InGa2Al3P6 (P31m); PBE+D3(BJ) (remark: doubtful: it includes the strain energy of another functional's geometry); formation energy referenced to the P3m1 phases of GaAlP2 and InAlP2 -5.635 meV per atom